β-Y2Si2O7 [C2/m] / DFT (PBEsol) / reciprocal of the direction-averaged inverse hole effective mass 2.500 m_e
PbMg [P4/mmm], (110) face, 13.1 Å film / DFT (PBE) / WF 3.82 eV
SnSi5C6 [Cm], B_C (site 4 of 6), 1 in 12 / DFT (PBE) / substitution energy 1.63 eV
CuNi [C2/m] / vdW-DF-C09 / density of states N(E) averaged over approximately EF ± 0.2 eV 1.096 states/eV per atom / mean Fermi velocity ⟨vF⟩ 2.309 10⁵ m/s / largest atomic spin magnetic moment 0.044 μB
SnSeO4 [Pnma], In_Sn, 1 in 4 / DFT (PBEsol) / lattice parameter a 8.684 Å / cell length b 5.746 Å / lattice parameter c 7.348 Å / average distance from the impurity site to the 4 nearest atoms 2.278 Å / volumetric strain based on volume per atom -1.341 %
SrHfTe6 [Amm2], sheet, 1 layer / SevenNet-0 (machine-learned potential) (remark: doubtful: it includes the strain energy of another functional's geometry) / E_f -0.70 eV/atom
chalcopyrite AlAgSe2, (110) face, 8.5 Å film / DFT (PBE) / calculated lowest direct bandgap 1.787 eV [experimental value: bulk AlAgSe2 (chalcopyrite, I-42d): band gap 2.55 eV]
rhombohedral Al4C3, V_C (q = 0) (6-fold site), under -1.5% of biaxial strain in the (0001) plane, 28-atom cell / vdW-DF-cx (remark: doubtful) / total spin moment ms of the cell 0.482 μB / largest atomic spin magnetic moment 0.054 μB
Ni2BaAs2 [C2/m], (110) face, 11.8 Å film / DFT (PBE) / density of states N(E) averaged over approximately EF ± 0.2 eV 0.602 states/eV per atom
NbLiO2 [P6_3/mmc], Cl_O, 1 in 16 / HSE03 / calculated widest gap in the density of states around EF 1.582 eV / calculated energy of the lowest unoccupied state relative to the highest occupied state 0.000 eV / total spin moment ms of the cell 1 μB / largest atomic spin magnetic moment 0.206 μB
zinc-blende GaP [F-43m], (110) surface, 11.6 Å film / DFT (PBEsol) / surface formation energy 0.89 J m⁻² [experimental value: surface energy 1.9 J/m² (zinc-blende, (110) face)]
BiSbSeTe2 [Cm], Bi_i (q = 0), 30-atom cell, from the pure elements / DFT-LDA (remark: doubtful: it includes the strain energy of another functional's geometry) / defect formation enthalpy ΔHf 1.89 eV